{"formula": "PbZn2PSb", "sg": "P4mm", "xc": "SCAN", "remark": "doubtful", "electronic DOS in a window of about ±0.2 eV centered on the Fermi energy [states/eV per atom]": 0.393}
{"formula": "Zn2Ge", "sg": "Fd-3m", "xc": "r²SCAN", "electronic DOS in a window of about ±0.2 eV centered on the Fermi energy [states/eV per atom]": 0.335}
{"formula": "Ba2SiVS6", "sg": "P-3m1", "xc": "AM05", "electronic DOS in a window of about ±0.2 eV centered on the Fermi energy [states/eV per atom]": 0.382, "spin polarization near the Fermi level [%]": 95.41, "maximum spin magnetic moment on a single atom [μ_B]": 1.002}
{"formula": "W2Ru3", "sg": "I4/mmm", "xc": "r²SCAN", "electronic DOS in a window of about ±0.2 eV centered on the Fermi energy [states/eV per atom]": 0.830}
{"formula": "CSi3", "sg": "R3m", "case": "+1.2% biaxial strain in the (0001) plane", "xc": "GGA-PBEsol", "electronic DOS in a window of about ±0.2 eV centered on the Fermi energy [states/eV per atom]": 0.210, "Fermi velocity averaged over the Fermi surface [10⁵ m/s]": 7.366, "⟨σ∥⟩ (tension positive) [GPa]": 1.292}
{"formula": "ordered HgGaSe1.5Te0.5", "sg": "P3m1", "xc": "PBE+D3(BJ)", "electronic DOS in a window of about ±0.2 eV centered on the Fermi energy [states/eV per atom]": 0.275}
{"formula": "MoAlN2", "sg": "P4/mmm", "xc": "PBEsol+SOC", "remark": "doubtful", "electronic DOS in a window of about ±0.2 eV centered on the Fermi energy [states/eV per atom]": 0.466, "Fermi velocity averaged over the Fermi surface [10⁵ m/s]": 5.722}
{"formula": "La2PbSnO6", "sg": "P4/mmm", "xc": "GGA-PBE", "remark": "doubtful", "electronic DOS in a window of about ±0.2 eV centered on the Fermi energy [states/eV per atom]": 0.670}
{"formula": "CuZn2O3", "sg": "P3m1", "xc": "GGA-PBEsol", "electronic DOS in a window of about ±0.2 eV centered on the Fermi energy [states/eV per atom]": 0.477}
{"formula": "V3Fe3Sn2", "sg": "P-6m2", "case": "+4.5% uniaxial strain along [0001]", "xc": "GGA-PBE", "electronic DOS in a window of about ±0.2 eV centered on the Fermi energy [states/eV per atom]": 0.809, "spin polarization near the Fermi level [%]": 10.29, "maximum spin magnetic moment on a single atom [μ_B]": 2.176, "energy relative to the unstrained structure [meV per atom]": 14.78, "uniaxial stress (tension positive) [GPa]": 7.527}
{"formula": "NaGaSe2", "sg": "P-6m2", "xc": "DFT-LDA", "electronic DOS in a window of about ±0.2 eV centered on the Fermi energy [states/eV per atom]": 0.534}
{"formula": "CoCuSbP", "sg": "P3m1", "case": "+2% biaxial strain in the (11-20) plane", "xc": "RPBE", "electronic DOS in a window of about ±0.2 eV centered on the Fermi energy [states/eV per atom]": 0.560, "Fermi velocity averaged over the Fermi surface [10⁵ m/s]": 4.766, "energy relative to the unstrained structure [meV per atom]": 4.862, "⟨σ∥⟩ (tension positive) [GPa]": 2.316}
{"formula": "AuSiAs", "sg": "F-43m", "case": "on the lattice of NiSiAs", "xc": "GGA-PBE", "remark": "doubtful", "electronic DOS in a window of about ±0.2 eV centered on the Fermi energy [states/eV per atom]": 0.150, "Fermi velocity averaged over the Fermi surface [10⁵ m/s]": 5.026}
{"formula": "Th2Tl", "sg": "I4/mcm", "xc": "GGA-PBEsol", "electronic DOS in a window of about ±0.2 eV centered on the Fermi energy [states/eV per atom]": 1.033}
{"formula": "Fe2RuGa", "sg": "Fm-3m", "xc": "GGA-PBE", "electronic DOS in a window of about ±0.2 eV centered on the Fermi energy [states/eV per atom]": 1.049, "Fermi velocity averaged over the Fermi surface [10⁵ m/s]": 2.304, "spin polarization near the Fermi level [%]": -39.55, "maximum spin magnetic moment on a single atom [μ_B]": 2.143}
{"formula": "Mn2AlBi3", "sg": "P-6m2", "case": "at 9 GPa", "xc": "GGA-PBE", "electronic DOS in a window of about ±0.2 eV centered on the Fermi energy [states/eV per atom]": 0.974, "spin polarization near the Fermi level [%]": -58.34, "maximum spin magnetic moment on a single atom [μ_B]": 2.587}